Simulation summary

crystal & case & method & remark & Fermi-referenced W 4f7/2 XPS binding energy calibrated to a single measured peak [eV] & W 4f7/2 core-level shift with respect to the substrate line [eV] \\
\hline
uncovered (110) face of tungsten & surface W atom (bonded to 10 W, and to Hf and I of the adsorbate; level with the adsorbate-free surface's top heavy atom; one of 4 alike) beside intact adsorbed HfI4, θ = 0.88 nm⁻² & RPBE ΔSCF on r²SCAN+rVV10 geometries & its lab check passed, but had no case like this; partly dissociated, with a bond stretched by over 18% & 31.07 & -0.32 \\